MoOCp adsorbed on Mo(321) by RPBE//rev-vdW-DF2 (remark: the same calculation in rev-vdW-DF2 missed its lab check) => ΔE$_f$ [Mo(s), CH$_4$(g), H$_2$O(g), H$_2$(g) reference] 4.22 eV
CHCCHCCH adsorbed on Ru(0001) by RPBE//rev-vdW-DF2 (remark: the same calculation in rev-vdW-DF2 missed its lab check) => E$_f$ (vs. CH$_4$(g), H$_2$(g)) 6.33 eV